amorphous-phase InGaZnO4, O atom (bonded to 3 In and 1 Ga; to 2 In and 1 Ga without the defect; 3.44 Å from the defect) at interstitial H (charge -1; as a hydroxyl; nearest metals Zn at 2.4 Å, Zn at 2.6 Å, In at 2.8 Å, In at 2.8 Å and In at 2.9 Å) by DFT (r2SCAN) (remark: not checked against measurements; a learned potential made the glass; it may ionize in a larger cell; metals trap two of the electrons, and in HSE06 such forms are almost never as stable as charge +1; without the cell's charged background, about 0.2 eV higher per unit of positive charge; with the core hole its sign may differ) → ΔEB(O 1s, initial state) with respect to the pristine-film O average 0.15 eV, defect-induced initial-state shift in the O 1s binding energy of the same atom -0.05 eV